Calculated properties

Within r2SCAN, migration of the Ga interstitial in cubic CaF₂ (path: the lowest for long-range travel, charge +3) (remark: depends on the cell's size; not checked against measurements) is found to have a lowest principal value of the migration dipole tensor, P_saddle − ⟨P_ground⟩ with the ground state averaged over its orientations (positive when it dilates the lattice) of 0.6 eV, an intermediate principal value of the saddle-point elastic dipole tensor relative to the orientation-averaged ground state (positive = expansive) of 3.3 eV and a maximum eigenvalue of the elastic dipole difference P_saddle − ⟨P_gs⟩, with ⟨ ⟩ the average over orientations (positive = expansive) of 20.7 eV.
Migration of the In interstitial in bixbyite Sc₂O₃ (path: the lowest for long-range travel, charge +1) was studied in r2SCAN (remark: a rival form or path lies close; not checked against measurements), where its lowest principal value of the migration dipole tensor, P_saddle − ⟨P_ground⟩ with the ground state averaged over its orientations (positive when it dilates the lattice) equals 7.2 eV, its intermediate principal value of the saddle-point elastic dipole tensor relative to the orientation-averaged ground state (positive = expansive) equals 10.2 eV and its maximum eigenvalue of the elastic dipole difference P_saddle − ⟨P_gs⟩, with ⟨ ⟩ the average over orientations (positive = expansive) equals 14.3 eV.
Migration of the Sb interstitial in c-BN (path: the lowest for long-range travel, charge -1) was studied in PBEsol (remark: a rival form or path lies close; not checked against measurements), where its lowest principal value of the migration dipole tensor, P_saddle − ⟨P_ground⟩ with the ground state averaged over its orientations (positive when it dilates the lattice) equals -10.7 eV, its intermediate principal value of the saddle-point elastic dipole tensor relative to the orientation-averaged ground state (positive = expansive) equals 14.7 eV and its maximum eigenvalue of the elastic dipole difference P_saddle − ⟨P_gs⟩, with ⟨ ⟩ the average over orientations (positive = expansive) equals 34.5 eV.